Calculated properties

r²SCAN+D3(BJ) gives Si4GeSn3 (P3m1) (-0.8% biaxial strain in the (0001) plane) an energy difference ΔE with respect to the unstrained lattice of 1.642 meV/atom and a ⟨σ$_∥$⟩ (tension positive) of -1.304 GPa.